DFT results

CdSiO3 (R-3), on the lattice of ZnSiO3 | PET-OMat-S (machine-learned potential) | VRH shear modulus G: 88.12 GPa | E_Hill: 241.2 GPa | elastic stiffness coefficient c11: 522.3 GPa | elastic stiffness coefficient c12: 262.2 GPa | elastic stiffness coefficient c13: 230.6 GPa | elastic stiffness coefficient c33: 340.3 GPa
Zn3Fe3Mn2 (Pmmm) | MACE-MPA-0 (machine-learned potential) | VRH shear modulus G: 52.68 GPa | E_Hill: 138.1 GPa | Poisson's ratio (Voigt–Reuss–Hill average): 0.310 | aggregate compressional wave velocity VP: 5.003 km s⁻¹ | vt (polycrystal): 2.623 km s⁻¹ | Debye characteristic temperature from elastic data: 373.1 K